DFT results

crystal	space group	theory	result
MnTiVSe4	Cm	r2SCAN+U and PBEsol+U	clamped-ion dielectric permittivity ε(∞) 17.9; ionic dielectric constant 15.6; optical index n 4.23; optical birefringence 1.261; sub-gap reflectivity R 0.381; electronic part of the polarisability (αel) 29.9 Å³ per formula unit
Ba3O9Y4	R32	DFT-r2SCAN	main Raman peak position 319 cm⁻¹; percentage of the total Raman spectral area in the strongest line 19; differential Raman cross section per unit volume of the strongest line 52 ×10⁻⁹ per cm per sr; Raman scattering efficiency integrated over the whole spectrum 270 ×10⁻⁹ per cm per sr; average electronic dielectric constant 3.90